Computed values

Mo2C [Pbcn], Os on Mo's site by r2SCAN -> partial charge on osmium from Bader analysis -0.05 e, atomic magnetic moment of osmium 0 Bohr magnetons, relaxation volume -1.4 Å3, minimum Os-C distance 2.07 Å
amorphous GaZnO_x (Ga/Zn = 5/1), Ga atom (bonded to 5 O at 1.84 to 2.03 Å), defect-free quenched configuration #4 by LAK on r2SCAN geometries (remark: such values missed their lab check; a learned potential made the glass) -> ⁷¹Ga quadrupole coupling constant (C_Q) -8.6 MHz